Simulation summary

A freestanding sheet of ordered W0.5Mo0.5Se2 (space group Pmma) (1-layer-thick film) was studied in DFT-LDA, where its hole effective mass mh* harmonically averaged over directions equals 0.528 m0. Within SCAN, a freestanding sheet of PtS2 (space group P-3m1) (4-layer slab) is found to have a hole effective mass mh* harmonically averaged over directions of 3.061 m0.